compound, symmetry, method, refractive index, birefringence, experiment
AlH3, #221, "r2SCAN, of the electrons alone, at long wavelengths", 1.890, 0.000, -
Na5CuPoO2, #123, "r2SCAN, of the electrons alone, at long wavelengths", 1.980, 0.036, -
Tl2Ni3S4, #69, "r2SCAN, of the electrons alone, at long wavelengths", 3.239, 0.405, -
Li3Lu(BO3)2, #147, "HSE06, of the electrons alone, at long wavelengths", 1.662, 0.053, -
CaBeO2, #122, "r2SCAN, of the electrons alone, at long wavelengths", 1.848, 0.041, -
KWSe2, #2, "r2SCAN, of the electrons alone, at long wavelengths", 3.248, 1.290, -
TaO2(ClO2), #4, "PBEsol, of the electrons alone, at long wavelengths", 2.154, 0.364, -
KNaTi2O5, #8, "r2SCAN, of the electrons alone", 1.844, 0.172, -
CsLaF4, #123, "r2SCAN, of the electrons alone, at long wavelengths", 1.530, 0.016, -
TlSbSe2, #160, "r2SCAN, of the electrons alone, at long wavelengths", 4.090, 0.057, -
Ra2PbF6, #71, "r2SCAN, of the electrons alone, at long wavelengths", 1.600, 0.005, -
CsAgZrSe3, #63, "r2SCAN, of the electrons alone", 2.851, 0.924, -
Ag4CuI4Br, #82, "r2SCAN, of the electrons alone, at long wavelengths", 2.205, 0.014, -
Ca3Zn3Te2O12 garnet, -, "r2SCAN, of the electrons alone, at long wavelengths", 1.905, 0.000, -
Hf(CN2)2, #15, "r2SCAN, of the electrons alone, at long wavelengths", 2.010, 0.711, -
CaC4O4, #12, "r2SCAN, of the electrons alone, at long wavelengths", 1.717, 0.393, -
ThOBr2, #194, "r2SCAN, of the electrons alone, at long wavelengths", 1.985, 0.237, -
AlRhV2O8, #8, "r2SCAN, of the electrons alone, at long wavelengths", 2.753, 0.407, -
SeO2, #40, "r2SCAN, of the electrons alone, at long wavelengths", 1.944, 0.418, "SeO2 (P42/mbc): refractive index 1.76 (at 589 nm), size of the birefringence 0.03 (at 589 nm)"
CsCdScSe3, #63, "r2SCAN, of the electrons alone, at long wavelengths", 2.368, 0.466, -
sodalite-type Na4Ga3Ge3O12Cl, -, "r2SCAN, of the electrons alone, at long wavelengths", 1.582, 0.000, -
K2NbSbO6, #225, "PBEsol, of the electrons alone, at long wavelengths", 2.216, 0.000, -
NaScTi2O6, #11, "HSE06, of the electrons alone, at long wavelengths", 2.264, 0.036, -
Cs6KAgO2, P-6m2, "r2SCAN, of the electrons alone", 3.049, 0.064, -